Calculated properties

Task: estimate the DFT-HSE06 result for a (110)-oriented Zr$_{5}$Fe$_{4}$Rh surface (#123) (4.5 Å thick film).
Answer: computed bandgap 0.00 eV

Q: What does HSE06+D3(BJ) give for a neutral vacancy on the Ga sublattice (site 1 of 3) in ordered In$_{0.625}$Ga$_{0.375}$Se (#6) (32-site supercell) (remark: doubtful)?
A: The computed largest E$_{g}$ near the Fermi energy is 0.617 eV, the total spin moment m$_{s}$ of the cell is 0.500 Bohr magnetons and the maximum spin magnetic moment on a single atom is 0.048 Bohr magnetons.

Task: estimate the DFT-PBEsol result for a neutral C interstitial in FeIrB (Fdd2) (24-atom cell).
Answer: D(E) averaged from about 0.4 eV below to about 0.4 eV above E$_{F}$ 0.609 states/eV per atom, spin polarization near the Fermi level -29.59 %, total spin moment m$_{s}$ of the cell 16.35 Bohr magnetons and maximum spin magnetic moment on a single atom 2.344 Bohr magnetons

Q: What does DFT-PBEsol give for a (100)-oriented Np$_{2}$Rh$_{2}$In surface (#127) (3.7 Å thick film)?
A: The magnetic moment is 1.57 μ_B/atom.

Task: estimate the DFT-r2SCAN result for Mg5Au3 (P63/mcm) (remark: doubtful).
Answer: D(E) averaged from about 0.4 eV below to about 0.4 eV above E$_{F}$ 0.314 states/eV per atom

Q: What does DFT-r2SCAN give for the (101) surface of Ba5Zn4Ga (P4/mmm) (11.7 Å film)?
A: The ⟨d$_{NN}$⟩ is 3.316 angstrom, the slab thickness d between the centres of the outermost atoms is 10.82 angstrom and the shortest interatomic distance is 2.662 angstrom.

Q: What does DFT-PBEsol give for a Pb substitutional on In (site 2 of 4) in RhIn$_{5}$ (#51) (on 1 of 20 sublattice sites)?
A: The D(E) averaged from about 0.4 eV below to about 0.4 eV above E$_{F}$ is 0.359 states/eV per atom.

Q: What does OFR2 give for Ti substituting for Hf in HfRuGa5 (P4/mmm) (1 in 4) (remark: doubtful: it includes the strain energy of another functional's geometry)?
A: The substitutional energy is 0.33 eV.

Q: What does DFT-r2SCAN give for AuSnSb (#156)?
A: The lattice constant a is 4.132 angstrom and the c is 5.074 angstrom.

Task: estimate the MACE-MPA-0 (machine-learned potential) result for SrMg2Y (P4/mmm) (remark: without LO-TO splitting).
Answer: maximum zone-center phonon frequency (no LO-TO splitting) 184 cm⁻¹

Task: estimate the DFT-HSE06 result for a Ge substitutional on N (5-fold site) in Rb$_{2}$N$_{3}$I (#127) (on 1 of 12 sublattice sites).
Answer: computed largest E$_{g}$ near the Fermi energy 1.403 eV, computed gap between the highest occupied and lowest unoccupied levels 0.966 eV, total spin moment m$_{s}$ of the cell 1 Bohr magnetons and maximum spin magnetic moment on a single atom 0.111 Bohr magnetons

Q: What does PET-OMAD-S (machine-learned potential) give for neutral Ga on the Pd site (site 5 of 5) in VPd$_{14}$Ga (#123) (32-atom supercell, referenced to the pure elements)?
A: The defect formation energy is -1.59 eV.